Simulation summary

| Crystal | Space group | Theory | Bulk modulus [GPa] |
|---|---|---|---|
| ordered Ta0.5Nb0.5Si2 | P6_222 | r2SCAN+rVV10 | 193 |
| AgCu5Pt6O12 | P2/m | r2SCAN | 175 |
| LiMgAl4V6O16 | C222_1 | r2SCAN | 199 |
| chromium uranate (CrUO4) | Pbcn | r2SCAN+U | 194 |
| LaMoO5 | P-1 | r2SCAN | 112 |
| Ni2NbSn | Fm-3m | r2SCAN+rVV10 | 195 |
| Ni3ZnSi4As | C2/c | r2SCAN | 148 |
| Th3Zr3CN5 | Cm | r2SCAN | 205 |
| Hg3Cd8MoS12 | P1 | r2SCAN+rVV10 | 54 |
| HfAuIn | F-43m | LDA | 136 |
| Cs11La13N2Se3S20 | Pm | r2SCAN | 39 |
| Cr5B4 | Immm | r2SCAN | 224 |
| KHC2O | P1 | r2SCAN+rVV10 | 42 |
| CdAl2SnAs4 | I-4 | r2SCAN+rVV10 | 68 |
| V3S4 | P1 | r2SCAN | 60 |
| rhodium monotelluride (RhTe) | P2_1/c | r2SCAN+rVV10 | 118 |